First-principles data

* Cu3PSe4 (space group I-42m), Zn on Cu's site, site 4d at 0 0.5 0.25: r²SCAN with HSE06 band edges (remark: further charges may be stable) (+1/0) donor level above the valence band 0.93 eV, (+1/0) donor level below the conduction band 0.02 eV